First-principles data

## amorphous SiO2 with 4.1 OH per nm², reaction [C4H11O2Si]* + Ru(tmm)(CO)3 → [C4H11O2Si]Ru(tmm)(CO)2* + CO (Ru(tmm)(CO)3 = tricarbonyl(trimethylenemethane)ruthenium) at a full inhibitor layer of butyltrihydroxysilane (bound by Si(nBu)(OH)3 + H* → SiC4H11O2* + H2O; 2.8 per nm²), 1.45 nm² cell
r²SCAN+rVV10 results
remark: not checked against measurements; an unconfirmed saddle; one patch of a glass that a learned potential made; the slab has a lower form
saddle-point energy relative to the isolated reactants: 1.05 eV
activation barrier from the adsorbed state: 1.73 eV